Calculated properties

Task: estimate the HSE06 hybrid DFT result for hexagonal Pt-Ir-Cu compound PtIr$_{2}$Cu$_{3}$ (P-6m2) (in the PtNi$_{2}$Cu$_{3}$ lattice).
Answer: lowest ω$_{opt}$(Γ) (< 0 if imaginary) 49.27 cm-1